formula & case & method & remark & shortest W–O separation, defect charge +6 [Å] & shortest W–O separation, defect charge +5 [Å] & shortest W–O separation, defect charge +4 [Å] \\
\hline
B-Nb2O5 & W(i) & HSE & the guest may have taken a host atom's site & 1.82 & 1.81 & 1.82 \\